Calculated properties

compound & theory & remark & result \\
\hline
isolated Pt adatom at the B-type step (triangular microfacet) on Zr(0001) & transition-state theory on r²SCAN+rVV10 with PBEsol's prefactor & this method missed its lab check on barriers; the slab's magnetism may be an artefact; the prefactor is assumed, and may be tenfold off & rate per path of descending the step by exchange (25 °C) 49000 s⁻¹; rate per path of descending the step by exchange (100 °C) 1.7e+06 s⁻¹; rate per path of descending the step by exchange (250 °C) 9.8e+07 s⁻¹; rate per path of descending the step by exchange (400 °C) 9.3e+08 s⁻¹ \\
a single W adatom at a B step (with a triangular microfacet) of Ru(0001) & transition-state theory on r²SCAN+rVV10 with PBEsol's prefactor & this method missed its lab check on barriers; the adatom is metastable, as it's lower once it enters or rearranges the surface; the program warned about an electronic state; the slab's magnetism may be an artefact; the prefactor is assumed, and may be tenfold off & rate per path of descending the step by exchange (25 °C) 44000 s⁻¹; rate per path of descending the step by exchange (100 °C) 1.6e+06 s⁻¹; rate per path of descending the step by exchange (250 °C) 9.3e+07 s⁻¹; rate per path of descending the step by exchange (400 °C) 8.9e+08 s⁻¹ \\
isolated Nb adatom at the B-type step (triangular microfacet) on Pt(111) & transition-state theory on RPBE with PBEsol's prefactor & the same calculation in r2SCAN+rVV10 missed its lab check on barriers; the adatom is metastable, as it's lower once it enters or rearranges the surface; the program warned about an electronic state; the prefactor is assumed, and may be tenfold off & rate per path of descending the step by exchange (25 °C) 9.9e+10 s⁻¹ \\
isolated Fe adatom at the B-type step (triangular microfacet) on Ti(0001) & transition-state theory on r²SCAN+rVV10 with PBEsol's prefactor & this method missed its lab check on barriers; the adatom is metastable, as it's lower once it enters or rearranges the surface; functionals disagree on its spin; the prefactor is assumed, and may be tenfold off & rate per path of descending the step by exchange (25 °C) 1.8e+09 s⁻¹; rate per path of descending the step by exchange (100 °C) 7.8e+09 s⁻¹; rate per path of descending the step by exchange (250 °C) 4.2e+10 s⁻¹; rate per path of descending the step by exchange (400 °C) 1.1e+11 s⁻¹ \\
isolated Au adatom at the B-type step (triangular microfacet) on Zn(0001) & transition-state theory on RPBE with r²SCAN+rVV10's prefactor & the same calculation in r2SCAN+rVV10 missed its lab check on barriers; the adatom is metastable, as it's lower once it enters or rearranges the surface; the prefactor is assumed, and may be tenfold off; only a scale, as the barrier is under 3 kT & rate per path of descending the step by exchange (25 °C) 8.1e+10 s⁻¹; rate per path of descending the step by exchange (100 °C) 1.4e+11 s⁻¹; rate per path of descending the step by exchange (250 °C) 2.7e+11 s⁻¹; rate per path of descending the step by exchange (400 °C) 3.8e+11 s⁻¹ \\
a single Nb adatom at a close-packed step of Ag(100) & transition-state theory on PBEsol with r²SCAN+rVV10's prefactor & the same calculation in r2SCAN+rVV10 missed its lab check on barriers; the adatom is metastable, as it's lower once it enters or rearranges the surface; the prefactor is assumed, and may be tenfold off & rate per path of descending the step by exchange (25 °C) 1.2e+07 s⁻¹; rate per path of descending the step by exchange (100 °C) 1.5e+08 s⁻¹; rate per path of descending the step by exchange (250 °C) 2.5e+09 s⁻¹; rate per path of descending the step by exchange (400 °C) 1.2e+10 s⁻¹ \\
isolated Ni adatom at the B-type step (triangular microfacet) on Cu(111) & transition-state theory on RPBE with r²SCAN+rVV10's prefactor & the same calculation in r2SCAN+rVV10 missed its lab check on barriers; the prefactor is assumed, and may be tenfold off; only a scale, as the barrier is under 3 kT & rate per path of descending the step by exchange (250 °C) 2.4e+11 s⁻¹; rate per path of descending the step by exchange (400 °C) 3.9e+11 s⁻¹ \\
a single Ti adatom at a close-packed step of Ta(110) & transition-state theory on PBEsol & the same calculation in r2SCAN+rVV10 missed its lab check on barriers; functionals disagree on its spin; the prefactor is assumed, and may be tenfold off & rate per path of descending the step by exchange (25 °C) 110 s⁻¹; rate per path of descending the step by exchange (100 °C) 13000 s⁻¹; rate per path of descending the step by exchange (250 °C) 3e+06 s⁻¹; rate per path of descending the step by exchange (400 °C) 6.1e+07 s⁻¹ \\
single adatom of Zr at a step of type A (square microfacet) on Ir(111) & transition-state theory on RPBE with r²SCAN+rVV10's prefactor & the same calculation in r2SCAN+rVV10 missed its lab check on barriers; the prefactor is assumed, and may be tenfold off & rate per path of descending the step by exchange (25 °C) 2.9 s⁻¹; rate per path of descending the step by exchange (100 °C) 730 s⁻¹; rate per path of descending the step by exchange (250 °C) 400000 s⁻¹; rate per path of descending the step by exchange (400 °C) 1.3e+07 s⁻¹ \\
a single Sb adatom at a close-packed step of Au(100) & transition-state theory on r²SCAN+rVV10 & this method missed its lab check on barriers; the prefactor is assumed, and may be tenfold off & rate per path of descending the step by exchange (25 °C) 0.00015 s⁻¹; rate per path of descending the step by exchange (100 °C) 0.27 s⁻¹; rate per path of descending the step by exchange (250 °C) 1300 s⁻¹; rate per path of descending the step by exchange (400 °C) 150000 s⁻¹ \\
single adatom of Rh at a step of type A (square microfacet) on Ni(111) & transition-state theory on RPBE & the same calculation in r2SCAN+rVV10 missed its lab check on barriers; the prefactor is assumed, and may be tenfold off & rate per path of descending the step by exchange (25 °C) 1e+09 s⁻¹; rate per path of descending the step by exchange (100 °C) 4.7e+09 s⁻¹; rate per path of descending the step by exchange (250 °C) 2.6e+10 s⁻¹; rate per path of descending the step by exchange (400 °C) 6.8e+10 s⁻¹ \\
isolated Zn adatom at the B-type step (triangular microfacet) on Rh(111) & transition-state theory on r²SCAN+rVV10 with PBEsol's prefactor & this method missed its lab check on barriers; the slab's magnetism may be an artefact; the prefactor is assumed, and may be tenfold off & rate per path of descending the step by exchange (25 °C) 850 s⁻¹; rate per path of descending the step by exchange (100 °C) 64000 s⁻¹; rate per path of descending the step by exchange (250 °C) 9e+06 s⁻¹; rate per path of descending the step by exchange (400 °C) 1.4e+08 s⁻¹ \\